Calculated properties

| compound | case | theory | remark | result |
|---|---|---|---|---|
| CH3N(CH3)CH2CH2N(CH2)CH2/CoSi2(110) with mixed Co/Si termination | - | optB88-vdW//rev-vdW-DF2 | the same calculation in rev-vdW-DF2 missed its lab check | formation energy taking CH4(g), NH3(g) and H2(g) as reference states 4.86 eV |
| N adatom on Ir(111) with a preadsorbed N,N′-dimethylacetamidinate coverage of 2.5 nm⁻² | 1.61 nm² cell, Me-amd: N,N'-dimethylacetamidinate | optB88-vdW//rev-vdW-DF2 | the same calculation in rev-vdW-DF2 missed its lab check on clean surfaces | formation energy ΔEf with respect to gaseous NH3 and H2 0.49 eV |